Within rev-vdW-DF2, 3R graphite (carbon) ((0001) in-plane biaxial strain of +1.5%) is found to have a lowest optical-branch frequency at the BZ center (negative for an imaginary mode) of 854.7 cm-1.

Within HSE06@PBE, Br2H2K2Sr [P4/mmm] (P = 4 GPa) is found to have a computed Eg (direct) of 3.881 eV.

Within DFT (PBEsol), TaNbC2 [P-1] is found to have a volume of 11 Å³/atom.

Within DFT (PBE), O4TiV [Cmmm] (+1% (010) biaxial strain, out-of-plane dimension fixed) is found to have a total magnetic moment per atom of 0.2 Bohr magnetons per atom.

Within DFT (PBE), GeHfIn2O7 [Cm] is found to have a volume of 14 Å³/atom.

Al4MgO8Pb [F-43m] (in the unit cell of MgCdAl4O8) was studied in DFT (PBEsol), where its Poisson's ratio (Hill) equals 0.411, its longitudinal sound velocity vl (polycrystalline) equals 7.077 km/s, its S-wave velocity of the polycrystalline material equals 2.749 km/s and its θD from elastic constants equals 429.8 K.

Within DFT (PBEsol), Al4P3As [Amm2] is found to have a volume of 21 Å³/atom.

BiKO2 [R-3m] was studied in r2SCAN meta-GGA, where its lowest optical-branch frequency at the BZ center (negative for an imaginary mode) equals -91.62 cm-1.

SiSn [Cm] (+2% (100) biaxial strain, out-of-plane dimension fixed) was studied in DFT (PBEsol), where its computed band gap equals 0.0 eV.

KSn2 [Fd-3m] was studied in SevenNet-0 (machine-learned potential), where its E_f equals -0.2 eV/atom.

Within DFT (PBE), CdSSeSn [R3m] is found to have a volume of 24 Å³/atom.

Within DFT-LDA, zincblende gallium monophosphide (in the unit cell of AlP) is found to have a mean clamped-ion dielectric constant of 10.87, a polarization-averaged long-wavelength refractive index of 3.296 and a ne − no of 0.000. Experiment gives unstrained GaP (zincblende, F-43m) an electronic permittivity of 9.11 (300 K, derived from refractive index data) and a refractive index of 3.45 (298 K).